Calculated properties

r2SCAN+rVV10 with independent particles and HSE06's gap predicts that tetragonal Zn4Ga2Te5 (I4_1/amd) (gap: HSE06, wavelength: 918, thickness: 500) has an α(918 nm) of 0.51 per μm, a theoretical maximum solar cell efficiency for a film 500 nm thick of 14.1 % and an electronic contribution to the relative permittivity at the independent-particle level of 8.90.